When tetragonal Ir₂CrGa in I4/mmm is calculated with r²SCAN + spin-orbit coupling, the orbital contribution to the Cr magnetic moment with spins oriented along the c axis is 0.033 μ_B and the orbital magnetic moment of chromium with spins along the a axis is 0.061 μ_B.

When tetragonal Sn₃SbTe₄ in I4/mmm is calculated with r²SCAN+rVV10, the wavelength of the reflectance dip is 500 nm and the reflectivity at the dip is 72 %.